| crystal | space group | theory | remark | energy per atom referenced to the P4/mbm structure [meV per atom] |
|---|---|---|---|---|
| orthorhombic LaFeO3 | Imma | optB88-vdW+U+SOC | doubtful: it includes the strain energy of another functional's geometry | -27.32 |